DFT results

crystal & symmetry & theory & volume [Å³/atom] \\
\hline
trigonal ZrHfSnSe6 (zirconium hafnium tin selenide) & P3m1, No. 156 & rev-vdW-DF2 & 26 \\